Calculated properties

conversion of CH3C(O)OOH and Si(OH)3(SiH2PH2) to CH3COOH and Si(OH)3(OSiH2PH2) in an aqueous medium, 1 mol dm⁻³ in pure water, undissociated forms, no explicit solvent
functional: DLPNO-CCSD(T)/CBS//B3LYP-D4 plus ωB97M-V/SMD solvation
remark: checked against only a few measurements
ΔG_rxn at 25 °C: -560.1 kJ/mol

the aqueous reaction NH2OH + SiH(SiH3)(OSiH3)2 → SiH(ONH2)(OSiH3)2 + SiH4, undissociated molecules at 1 mol/L in pure water, no explicit solvent
functional: ωB97M-V/C-PCM//B3LYP-D4
remark: checked against only a few measurements
ΔG_rxn at 25 °C: -121.6 kJ/mol

reaction in water from reactants H3PO4 and Si(OH)(GeH3)3 to products H2O and Si(GeH3)3(OP(O)(OH)2), 1 mol dm⁻³ in pure water, undissociated forms, no explicit solvent
functional: r2SCAN-D4/SMD//B3LYP-D4
remark: checked against only a few measurements
ΔG_rxn at 25 °C: 6.3 kJ/mol

the aqueous reaction Si(OH)2(NH2)2 + H2O2 → NH3 + Si(OH)2(NH2)(OOH), undissociated molecules at 1 mol/L in pure water, no explicit solvent
functional: PBE0-D3(BJ)/SMD//B3LYP-D4
remark: checked against only a few measurements
ΔG_rxn at 25 °C: -24.0 kJ/mol

reaction H2O2 + Ta(O)(OH)2(NHTa(O)(OH)2) → Ta(O)(OH)2(NH2) + Ta(O)(OH)2(OOH) in aqueous solution, 1 mol dm⁻³ in pure water, undissociated forms, no explicit solvent
functional: LC-ωPBE-D3(BJ)/SMD//B3LYP-D4
remark: checked against only a few measurements
ΔG_rxn at 25 °C: -28.5 kJ/mol

conversion of HF and SiF3(CH2F) to CH3F and SiF4 in an aqueous medium, 1 mol dm⁻³ in pure water, undissociated forms, no explicit solvent
functional: PBE0-D3(BJ)/SMD//B3LYP-D4
remark: checked against only a few measurements; the continuum hydrates HF too weakly
ΔG_rxn at 25 °C: -127.9 kJ/mol

conversion of Br2 and Cd(OH)(SeH)(H2O)2 to CdBr(OH)(H2O)2 and SeHBr in an aqueous medium, 1 mol dm⁻³ in pure water, undissociated forms, no explicit solvent
functional: r2SCAN-D4/SMD//B3LYP-D4
remark: checked against only a few measurements
ΔG_rxn at 25 °C: -110.9 kJ/mol

aqueous-phase reaction of Sc(OH)2(NHScF(OH)(H2O))(H2O) with H2O to give Sc(OH)2(NH2)(H2O) and ScF(OH)2(H2O), 1 mol dm⁻³ in pure water, undissociated forms, no explicit solvent
functional: PBE0-D3(BJ)/SMD//B3LYP-D4
remark: checked against only a few measurements
ΔG_rxn at 25 °C: -41.5 kJ/mol